Calculated properties

Ba3La6Co2Cu in P-31m
functional: hybrid DFT (HSE06)
remark: doubtful: the cell and its end members may not have kept one structure
energy of mixing from BaLa2Co and BaLa2Cu in the P-3m1 structure: -33.82 meV/atom